DFT results

Crystal, Symmetry, Method, Shear modulus [GPa], Young's modulus [GPa]
ZnMgCu4Ge2O8, P2/m, DFT-PBEsol, 60, 158